Computed values

Q: What does rSCAN give for a neutral vacancy on the Ag sublattice in silver astatide (AgAt) (F$\bar{4}$3m, no. 216) (At-rich limit, 32-atom supercell) (remark: doubtful: it includes the strain energy of another functional's geometry)?
A: The defect formation energy is -0.3 eV.

Q: What does BEEF-vdW give for the (100) surface of Al6P5Sb (C2) (5.9 Å film)?
A: The ionization energy is 5.5 eV.

Task: estimate the PBEsol+DMFT result for a neutral C interstitial in VNbMo2O10 (P4mm) (28-atom cell).
Answer: highest long-lived on-site d-electron moment in the paramagnetic (PM) phase 0.696 μ_B and maximum instantaneous local moment of a d shell 1.590 μ_B

Q: What does r2SCAN+SOC give for a Mg$_2$Pd(100) slab (I4/mcm, no. 140) (9.5 Å thick film)?
A: The density of states within about 0.2 eV of the Fermi energy is 0.395 states/eV per atom.